First-principles data

crystal	space group	theory	result
triclinic TaPCl$_{10}$	P$\bar{1}$	r²SCAN+rVV10	nearest neighbours (P–Cl) 1.94 Å; nearest neighbours (Ta–Cl) 2.35 Å
monoclinic Sr$_3$CaTi$_4$O$_{12}$ (strontium calcium titanium oxide)	C2	hybrid DFT (HSE06)	calculated band gap 3.62 eV
monoclinic PbFe(TeO$_3$)$_2$	C2/c	r²SCAN+U+rVV10	hole mass (along [10−1]) 5.7 m_e; hole mass (at 24° from [101]) 28 m_e; hole mass (along b) 45 m_e
hexagonal Hf$_6$VAs$_2$ (hafnium vanadium arsenide)	P$\bar{6}$2m	DFT (r2SCAN)	resistivity times mean free path along worst axis 24.6 ×10⁻¹⁶ Ω m²
monoclinic Sc$_6$As$_3$TeS$_2$	C2/m	DFT (r2SCAN)	electrons per atom (filled shells, Te 5s) 1.7; band centre from the Fermi level (filled shells, Te 5s) -12.84 eV; electrons per atom (filled shells, Te 5p) 4.6; band centre from the Fermi level (filled shells, Te 5p) -4.38 eV; electrons per atom (filled shells, S 3p) 4.9; band centre from the Fermi level (filled shells, S 3p) -5.20 eV
rhombohedral KLi$_6$BiO$_6$ (potassium lithium bismuth oxide)	R$\bar{3}$m	DFT (r2SCAN)	mean Bader charge (K) 0.82 e; mean Bader charge (Li) 0.88 e; mean Bader charge (Bi) 2.53 e; mean Bader charge (O) -1.44 e
β-Ag$_2$HgI$_4$	-	r²SCAN+rVV10	distance to the next valence band 0.00 eV
monoclinic LiPm$_2$OsO$_6$ (lithium promethium osmium oxide)	P2$_1$/c	DFT (r2SCAN)	net moment without 4f moments 0.00 μB per formula unit
ScMo$_2$AlC$_2$ MAX phase	-	DFT (r2SCAN)	shear modulus 91.5 GPa; Young's modulus 239 GPa; Poisson ratio 0.31; density 6.26 g/cm³; hydrostatic bulk modulus 206 GPa; universal anisotropy index 0.93
YMgSe2	R3m	DFT (r2SCAN)	absorption of a small sphere in water (400 to 700 nm) 9.2 μm²/μm³; absorption of a small sphere in water (700 to 1350 nm) 1.8 μm²/μm³
orthorhombic intermetallic La$_2$NiSn	Pnma	DFT (r2SCAN)	mean interband ε2 from 800 to 2500 nm 29
KZn(BH4)3	R3, #146	r²SCAN with spin–orbit coupling	r2SCAN gap with the coupling 6.55 eV
tetragonal EuRu$_2$As$_2$ (europium ruthenium arsenide)	I4/mmm	DFT (r2SCAN)	colour CIELAB (L*) 73; colour CIELAB (a*) 0.00; colour CIELAB (b*) -1; colour CIELAB (C*) 1
Pt12In3Ga	P4/mmm	DFT (r2SCAN)	nearest neighbours (Pt–Ga) 2.74 Å; nearest neighbours (Pt–Pt) 2.74 Å; nearest neighbours (Pt–In) 2.82 Å
CuGeSe3	C2/m	r²SCAN+rVV10	nearest neighbours (Ge–Se) 2.37 Å; nearest neighbours (Cu–Se) 2.41 Å
CoGaGe	F-43m	DFT (r2SCAN)	volume 14.5 Å³ per atom